When Si(111), with one OH on each top Si atom, after replacing 0.9 OH per nm² by Cl (1.15 nm² cell) is calculated with r2SCAN+rVV10 (remark: from a provisional projection), the average back-bond ICOHP to Si before surface modification (bonds that stay intact, surface Si that receives 1 added Cl) is -5.62 eV and the average back-bond ICOHP to Si after surface modification (unbroken bonds, surface Si with 1 added Cl) is -5.59 eV.

When a rearranged form of bare β-Si3N4(0001), after adsorbing 6.0 HF per nm² (1.50 nm² cell) is calculated with r2SCAN+rVV10 (remark: a rebuilt layer, which a real surface needn't reach; from a provisional projection), the ICOHP_avg,before of retained N–Si back bonds for surface N that ends up bonded to 1 added H is -8.06 eV and the final-state average ICOHP of the unbroken back bonds to Si of surface N atoms having 1 added H neighbors is -8.65 eV.